Calculated properties

a mean-field microkinetic model on r2SCAN+rVV10//rev-vdW-DF2 (worse than guessing on published processes) run on thermal ALD of Co on Co(0001) from Co(acac)2, then N2O, doses: 10 Pa for 2 s then 100 Pa for 10 s, with 5 s purges, acac: acetylacetonate (remark: this model missed its lab check; the model has no sink for the precursor's carbon, so any that stays limits growth; the precursor may be bound too weakly, as this method favours another spin; saturation is unsure, as dense layers rebuild the surface; self-limited growth, with solid C favoured) finished: net Co gain per ALD cycle at a substrate temperature of 200 °C = 1.0 atoms/nm²
vdW-DF2 run on Ti(NMe2)4 adsorbed on bare Cu(100), coverage 0.99 per nm², intact (remark: the same calculation in r2SCAN+rVV10 missed its lab check) finished: energy of adsorption, negative when adsorption is favorable = -0.65 eV
r2SCAN ΔSCF on HSE06 geometries run on amorphous InGaZnO₄ capped with amorphous SiO₂, O atom (bonded to 2 In at 2.07 to 2.11 Å and 1 W at 2.22 Å; bonded to the added W; 6.0 Å into the amorphous InGaZnO4 from the other interface) at W on Ga's site with added H (charge +4; 6.8 Å into the amorphous InGaZnO4 from the interface) in a stack (remark: atoms' shifts narrowly missed their lab check; one small model of the interface; includes a wider rearrangement of the stack; an unsure alignment) finished: ΔEB(O 1s) relative to the same atom in the defect-free system = 1.17 eV
HSE06 on r2SCAN geometries run on amorphous oxide with a metal composition of In:Ga:Zn = 1:3:6, Zn atom (bonded to 3 O; to 4 O without the defect; 1.88 Å from the defect) at an O vacancy (charge 0; the missing O was bonded to 4 Zn; nearest metals Zn at 1.6 Å, Zn at 1.8 Å, Zn at 1.9 Å, Zn at 2.6 Å and Ga at 3.5 Å) (remark: such values missed their lab check; a learned potential made the glass) finished: C_Q (e²qQ/h) of ⁶⁷Zn = -13.2 MHz
PBEsol on r2SCAN geometries run on TiSi in Pnma, Nb migration by the interstitial mechanism, axes b < c < a (remark: not checked against measurements; a lower path may be missing) finished: migration barrier within the (100) plane = 1.53 eV, migration energy for three-dimensional diffusion = 1.57 eV, formation energy of the highest transition state for Nb migration, referenced to bulk Nb = 6.66 eV, activation energy for migration as a true interstitial, with no stop on a host atom's site = 0.85 eV
LAK ΔSCF on r2SCAN geometries run on a-In-Ga-O (cation ratio In:Ga = 2:1), In atom (neighbours O at 2.09, 2.11, 2.15, 2.16, 2.24 and 2.34 Å; nearest metal Ga at 3.10 Å), pristine structure from quench run 5 (remark: not checked against measurements; a learned potential made the glass) finished: In 3d XPS binding energy shift vs. the mean over In atoms in the defect-free film = -0.30 eV
HSE06 run on complex of a regular Si–Si bond and added Cl close to the Si(001)–SiO₂ interface (structural model 3), Si side of interface 1, d = 1.6 Å (remark: one site in one model; the passivant doesn't stay bonded at the defect; the defect moves or rebonds away from this site) finished: integrated spin density in charge state +1 = 0.00 μ_B, Cl–Si bond length, the shortest bond of the Cl atom, in charge state +1 = 2.086 angstrom, q_IAO(Cl), charge state +1 = -0.15 e
r2SCAN+rVV10 run on bare Cu₂O(111) surface, C atom (in C3H7Cl2Si; bonded to 3 H and C) of reacted Si(nPr)Cl3 (split into C3H7Cl2Si (on Cu and O) and Cl (on Cu)), coverage = 0.81/nm2 (remark: another termination may be more stable; the surface is metastable, as it has a lower form; includes a rearrangement of the slab; other products may be lower) finished: shortest C–H bond length = 1.09 angstrom, largest bonded C–H distance = 1.10 angstrom, interatomic distance between bonded C atoms = 1.52 angstrom, Δz above the uppermost heavy atom of the adsorbate-free surface = 1.6 angstrom
PBE0-D3(BJ)//ωB97X-D3(BJ) run on the gas-phase dissociative electron attachment e⁻ + Mn(SiH3)(CO)5 → Mn(CO)5⁻ + SiH3 (remark: not checked against measurements; the double hybrid and the other functionals disagree) finished: thermodynamic energy threshold E_thr at 0 K = 0.02 eV
HSE06-D3(BJ) run on α-cristobalite SiO₂(101) surface with 4.9 single silanol groups per nm², band of the Si-O stretch of O bonded to Hf and Si (mixed with the Hf-O stretch of O bonded to Hf and Si; one mode per cell) at the reacting site before the step O-HfCl3* + H2O2 → O-HfCl2(OOH)* + HCl (earlier: HfCl4 binds at O-H and loses Cl as HCl), 1.6 nm² per periodic cell (remark: such values missed their lab check in r2SCAN+rVV10) finished: ω_harm = 1039 cm-1
HSE06 ΔSCF on r2SCAN+rVV10 geometries run on amorphous HfO2 with 6.7 OH per nm², surface O atom (bonded to 2 H and Hf; donating an H bond to Cl, donating an H bond to O; 2.8 Å below the adsorbate-free surface's top heavy atom) beside reacted WCl6 (split into Cl5W (on Hf and O) and Cl (on Hf)), coverage 0.84 per nm² (remark: its lab check passed, but had no case like this; one small patch, and a learned potential made the glass; other products may be lower) finished: O 1s BE (vs. E_vac of the adsorbate-free surface, one-point calibration to experiment) = 537.63 eV, O 1s binding energy shift relative to the substrate peak = 3.28 eV
HSE06 on r2SCAN geometries run on amorphous oxide with a metal composition of In:Ga:Zn = 5:1:6, O atom (bonded to 2 In and 2 Zn; 2.21 Å from the defect) at an O vacancy (charge +2; the missing O was bonded to 2 In and 2 Zn; nearest metals Zn at 2.1 Å, In at 2.2 Å, In at 2.3 Å, Zn at 2.4 Å and Zn at 3.2 Å) (remark: such values missed their lab check; a learned potential made the glass) finished: oxygen-17 quadrupolar coupling C_Q = 3.84 MHz
HSE06 run on monoclinic ZrO₂ in No. 14, Cl–La defect pair (Cl_{O}–La_{Zr}), charge -1, spin 1/2, on the O site with 3 Zr at a mean 2.09 Å, about C1 symmetry, nucleus: Zr with 7 O at 2.06 to 2.30 Å, 3.09 Å from the atom with the most spin finished: ∫(ρ↑ − ρ↓) dV over the atom's Voronoi cell = 0.180 electrons, Ns↑ − Ns↓ in the atom's PAW sphere = 0.011 electrons, p-projected spin magnetization within the atom's PAW sphere = 0.001 electrons, atomic d spin population ρd (PAW sphere) = 0.125 electrons, f-orbital spin population in the atom's PAW sphere = 0.001 electrons
HSE06 run on an O vacancy with added F near the interface of amorphous HfO2 on amorphous Al2O3, 5.5 Å into the amorphous HfO2 from interface 1 (remark: one site in one model; a lower structure may be missing; includes a wider rearrangement of the stack; not checked against measurements) finished: binding energy relative to interstitial F 5.2 Å into amorphous HfO₂, bound positive, Fermi level at the amorphous HfO₂ valence band edge = 1.07 eV, energy to release F to an interstitial site 5.2 Å into amorphous HfO₂, Fermi level at mid-gap of amorphous HfO₂ = 1.07 eV
HSE06 run on HfSiO₄ in No. 141, Ti–vacancy defect pair (Ti_{Hf}–v_{O}), charge +1, spin 1/2, about Cs symmetry, nucleus: Si with 4 O at 1.63 to 1.65 Å, 3.56 Å from the atom with the most spin finished: ∫(ρ↑ − ρ↓) dV over the atom's Voronoi cell = 0.002 electrons, Ns↑ − Ns↓ in the atom's PAW sphere = 0.001 electrons, p-projected spin magnetization within the atom's PAW sphere = 0.001 electrons
r2SCAN run on amorphous oxide with a metal composition of In:Ga:Zn = 1:4:1, O atom (bonded to 3 Ga; 3.08 Å from the defect) at an O vacancy (charge 0; the missing O was bonded to 3 Ga; nearest metals Ga at 1.5 Å, Ga at 1.7 Å, Ga at 2.5 Å, Ga at 3.3 Å and Ga at 3.5 Å) (remark: not checked against measurements; a learned potential made the glass; with the core hole its sign may differ) finished: initial-state O 1s core-level shift (CLS) from the mean O binding energy in the defect-free film = -0.34 eV, ΔEB(O 1s, initial state) with respect to the same site in the defect-free cell = -0.17 eV
r2SCAN+rVV10//rev-vdW-DF2 run on HCHO* → HCO* + H* on Ru(0001) at a MeCp precoverage of 1.9 nm⁻², slab cell with a surface area of 1.59 nm² (remark: the same calculation in rev-vdW-DF2 missed its lab check on clean surfaces' barriers; an adsorbed state may be short-lived) finished: activation barrier for the back reaction starting from separately adsorbed products = 0.70 eV
HSE06 run on bixbyite Y₂O₃, N–vacancy defect pair (N_{O}–v_{Y}), charge -3, spin 1/2, on the Y site with 6 O at a mean 2.28 Å, about C1 symmetry, nucleus: O with 4 Y at 2.27 to 2.29 Å, 3.15 Å from the atom with the most spin finished: isotropic hyperfine interaction with the oxygen-17 nucleus = -1.75 MHz, axial component of the ¹⁷O hyperfine tensor, (A∥ − A_iso)/2 = -1.16 MHz, ¹⁷O NQCC = -0.85 MHz, asymmetry of the EFG tensor = 0.49, ∫(ρ↑ − ρ↓) dV over the atom's Voronoi cell = 0.005 electrons, p-projected spin magnetization within the atom's PAW sphere = 0.005 electrons
r2SCAN-D4/SMD//B3LYP-D4 run on aqueous-phase Si–O bond cleavage by H2O in a Si(CH₃)₂(OH)-OH cluster model of low-k organosilicate glass, associative route in pure H₂O, 3 explicit waters in addition to the reactants (remark: this method missed its lab check) finished: ΔGPC relative to isolated reactants (T = 25 °C) = 7.2 kJ mol⁻¹
HSE06 run on A-La₂O₃, Al–F defect pair (Al_{La}–F_{O}), charge 0, spin 1/2, on the O site with 6 La at a mean 2.73 Å, about C1 symmetry, nucleus: La with 7 O at 2.33 to 2.87 Å, 3.7 Å from the atom with the most spin (remark: the cell is far too small for this state; the isotropic part lacks core polarization) finished: principal ¹³⁹La hyperfine coupling of smallest magnitude = 29.2 MHz, principal ¹³⁹La hyperfine coupling of second-largest magnitude = 33.1 MHz, largest-magnitude principal value of the ¹³⁹La hyperfine tensor = 46.3 MHz
rev-vdW-DF2 run on bare wurtzite ZnO(10-10), ordered monolayer of the carboxylic acid C13H10O2 (R-COOH → RCOO* + H*, R = biphenyl-4-yl, H* on a surface anion), 2.39 molecules per nm², 2 per cell (remark: this kind of calculation missed its lab check; such tilts were far too large) finished: average tail tilt angle from the surface normal = 61 deg
r2SCAN+rVV10//rev-vdW-DF2 run on cyclo-CH₂CHCHCHCHCH adsorbed on Ir(100) (remark: the same calculation in rev-vdW-DF2 missed its lab check) finished: ΔE_form (ref. CH₄(g) and H₂(g)) = 3.70 eV
PBEsol + Landauer transport run on N-terminated rock-salt TaN(111)/fcc Al(111) interface, layers listed bottom to top, 13:16 commensurate supercell, up to 0.4% strain, close-packed directions misaligned by 14° between successive crystals (remark: the same calculation in r2SCAN missed its lab check on sharp joins of pure metals; an idealized interface; a layer is distorted or partly rebuilt) finished: area-specific resistance = 4.09 fΩ m², G/A (Landauer) = 0.2115 ×10¹⁵ S/m²
PBEsol on rescaled r2SCAN geometries run on TiAlN2 in I41/amd, Br migration by the interstitial mechanism, at rest Br takes a site of N and pushes that atom out (remark: not checked against measurements; the small cell strains the interstitial, raising its energy; the small cell strains the saddle, raising its energy; a lower path may have been missed) finished: classical energy barrier to three-dimensional migration (no ZPE) = 4.52 eV, migration energy Em for three-dimensional diffusion including r2SCAN ZPE = 4.51 eV